A neutral H interstitial in BaV2F6 (space group P-31m) (27-atom cell) was studied in HSE06 (remark: not the ground state), where its calculated widest gap near the Fermi level equals 2.926 eV, its calculated gap between filled and empty levels equals 0.195 eV, its net spin moment of the cell equals 17 μB and its largest spin moment on one atom equals 2.383 μB.
A neutral vacant Ti site (Va_Ti) (8-fold site) in Ti₃IrCo₂ (space group P4/mmm) (supercell size: 24 atoms) was studied in PBEsol+DMFT, where its largest lasting moment of a d shell in the paramagnet equals 0.390 μB and its largest instantaneous moment of a d shell equals 1.624 μB.